Calculated properties

Calculations on C on O's site with added H near the interface of amorphous SiO$_2$ on amorphous InGaZnO$_4$ (model 2) (d$_{int}$ = 1.9 Å (in a-InGaZnO$_4$, from interface #1)) with DFT-r2SCAN (remark: one site in one model; includes a wider rearrangement of the stack; an unsure charge correction; the passivant doesn't stay bonded at the defect; its depth differs with its charge; not checked against measurements) yield a binding energy relative to interstitial H 5.0 Å into amorphous InGaZnO$_4$, bound positive, Fermi level at the amorphous InGaZnO$_4$ valence band edge of 0.23 eV and a binding energy of H relative to interstitial H at 5.0 Å into the amorphous InGaZnO$_4$, positive for bound, E$_F$ at the a-InGaZnO$_4$ CBM of 0.23 eV.